Simulation summary

| Formula | Symmetry | Case | Method | Remark | E_f [eV atom⁻¹] |
|---|---|---|---|---|---|
| YNb₆Sn₆ | P6/mmm | - | r²SCAN | - | -0.4 |
| boron arsenide | P6₃/mmc | two-dimensional (2D) nanosheet, 1-layer-thick film | MACE-MPA-0 (machine-learned potential) | doubtful: it includes the strain energy of another functional's geometry | 0.4 |